gaseous (hexafluoroacetylacetonato)(vinyltrimethylsilane)copper (Cu(hfac)(vtms)), C atom (bonded to 2 H, C and Cu), isolated-molecule calculation | HSE06 ΔSCF on r²SCAN+rVV10 geometries (remark: its lab check passed, but lacked some of these elements) | C 1s BE (vs. E_vac, one-point calibration to experiment): 290.79 eV | XPS chemical shift of C 1s vs. C bonded to 4 H in CH4(g): -0.05 eV
added ruthenium atom in borosilicate glass with B:Si = 4:15, +2 charge state, Fermi level at the middle of the gap, averaged over supercells using the most stable site in each | PBEsol on r²SCAN geometries (remark: not checked against measurements; the glass is a bond-switching model; this method may prefer other sites) | insertion energy relative to bulk Ru: 7.85 eV | E_sol (ref. free Ru atom): 0.08 eV
amorphous Si3N4 with 4.3 NH2 and 4.3 NH per nm², reaction APTES → C9H22NO3Si* + H* (by N-H scission, opening one of the surface's Si-N bonds; APTES = (3-aminopropyl)triethoxysilane), 1.16 nm² cell, gas at 10 Pa | transition-state theory on ωB97M-V//r²SCAN+rVV10 (remark: r2SCAN+rVV10 missed its lab check on sticking probabilities; crowded by its periodic images; its edge-sharing tetrahedra may be unusually reactive; one patch of a glass that a learned potential made; the product can fall back, so it assumes a further step that takes 1 s; the slab has a lower form) | log10 of the net rate per site in s⁻¹ at 150 °C, ignoring competing reactions: -3.6 | log10 of the net rate per site in s⁻¹ at 250 °C, ignoring competing reactions: -4.3 | log10 of the net rate per site in s⁻¹ at 350 °C, ignoring competing reactions: -6.1 | log10 of the net rate per site in s⁻¹ at 450 °C, ignoring competing reactions: -7.4
nickel silicide NiSi [Pnma], vacancy-assisted gallium migration, Si sublattice, paired with V_Si, lattice parameters b < a < c | r2SCAN (remark: not checked against measurements; an upper bound; activation energies built on it missed their lab check) | migration barrier Em (∥ [010]): 1.48 eV | upper bound on the migration barrier for three-dimensional diffusion: 1.55 eV | highest saddle-point energy for solute jumps, relative to the most stable solute–vacancy pair: 0.60 eV